First-principles data

IrCuMg4 in P4/mmm, no. 123; vdW-DF-cx; average volume per atom 21 A^3/atom
AgGaSTe in I212121, no. 24; PBEsol; average volume per atom 25 A^3/atom